DFT results

Crystal; Symmetry; Functional; Remark; Result
Ge2 O1 Sb2; Cmc2₁; HSE06; -; formation energy per atom -0.24 eV per atom
Na1 Rh1 Se2; P3̄m1; PET-OMat-S (machine-learned potential); -; volume per atom 21.0 Å3/atom
Cd1 Cu1 La2 Si2; P6̄m2; MACE-MPA-0 (machine-learned potential); -; formation energy per atom -0.55 eV per atom
CsRbThSnS4; P2/m; PBEsol; doubtful; m_h* (harmonic average over directions) 0.541 mₑ
Co3 Fe5; R32; PBEsol; -; lowest Γ-point phonon frequency excluding acoustic modes (imaginary reported as negative) 141.5 cm-1
Cl1 H1 N2 Sr4; R3̄m; HSE06; -; calculated band gap 2.93 eV
Pb6CdSe7; I4/mmm; r2SCAN; -; calculated band gap 0.82 eV
Au3 Pd1 Ti2; P4mm; PBEsol; -; "near-Fermi-level density of states (DOS, window half-width ≈ 0.2 eV) 0.585 states/eV per atom; G_H 52.69 GPa; Hill-averaged Young's modulus 144.2 GPa; elastic stiffness c11 205.5 GPa; elastic stiffness c12 188.7 GPa; elastic stiffness c13 136.8 GPa"